DFT results

| crystal | symmetry | system | theory | result |
|---|---|---|---|---|
| orthorhombic HfRh2 | Pnma, no. 62 | - | DFT (r2SCAN) | shear modulus μ 67 GPa; Young's modulus of elasticity 182 GPa |
| hexagonal Pt2Si3 (10-11) surface | P6_3/mmc, no. 194 | - | DFT (r2SCAN) | surface formation energy 1.26 J/m² |
| hexagonal ScPtSn | P-62c, no. 190 | - | DFT (r2SCAN) | formation energy per atom -1.08 eV atom⁻¹ |
| trigonal BiGaTeO6 (10-12) surface | P-31c, no. 163 | - | DFT (r2SCAN) | surface formation energy 0.85 J/m² |
| rhombohedral Ba4Pt2Br | R-3m, no. 166 | - | r2SCAN+rVV10 | V/N 39.0 Å3/atom |
| NaEu2S3 | Immm | - | time-dependent r2SCAN | main peak position of the TDDFT energy-loss function 16.1 eV |
| orthorhombic BiGaO3 | Pcca, no. 54 | wavelength: 589 | hybrid DFT (HSE06) | refractive index n at 589 nm from the HSE06 band structure 2.14; double refraction at 589 nm calculated from HSE06 hybrid-functional bands 0.090 |
| monoclinic FeRhS4 | P2_1/c, no. 14 | - | DFT (r2SCAN) | magnetic moment per atom 0.14 μB per atom |
| orthorhombic Ag2CdGeS4 (100) surface | Pna2_1, no. 33 | - | DFT (r2SCAN) | ionization energy 5.94 eV |
| cubic Ti3CBi | Pm-3m, no. 221 | - | r2SCAN, with independent particles | thin-film extinction coefficient (k) at λ = 193 nm 2.29; film refractive index at 193 nm 1.30; film thickness required to reach an optical density of 3 at 193 nm 48 nm |
| triclinic Ba2Cu7(AsO4)6 | P-1, no. 2 | - | r2SCAN+U with independent particles and r2SCAN+U's gap, at 589 nm | refractive-index anisotropy Δn at 589 nm (when below the direct energy gap) 0.233; refractive index n at 589 nm (below the direct band gap) 2.18 |
| orthorhombic lanthanum tantalate (LaTaO4) | Cmc2_1, no. 36 | - | r2SCAN+rVV10 | maximum acousto-optic figure of merit M2 for longitudinal waves 1.41 10⁻¹⁵ s³/kg; maximum Brillouin figure of merit n⁷p²/(ρv) 72.0 10⁻⁹ m² s/kg; dn_avg/dP 2.54 10⁻³ per GPa; largest stress-optical coefficient 3.67 per TPa |
| tetragonal strontium bismuth tantalate (SrBi2Ta2O9) | I4/mmm, no. 139 | - | the Bethe-Salpeter equation (on r2SCAN's bands) | BSE binding energy of the lowest singlet exciton 0.239 eV; energy difference ΔE between the first non-dark singlet state and the lowest singlet state 6 meV |
| hexagonal TiCrC2 (10-11) surface | P6_3/mmc, no. 194 | spin-restricted | DFT (PBEsol) | surface formation energy 2.91 J/m² |
| monoclinic AgCuIn2Te2Se2 | C2, no. 5 | - | r2SCAN+rVV10 | shear modulus μ 17 GPa; Young's modulus of elasticity 46 GPa |
| Ag2S3 | Fdd2 | - | TASK | calculated TASK band gap indirectness (E_dir − Eg) 0.06 eV |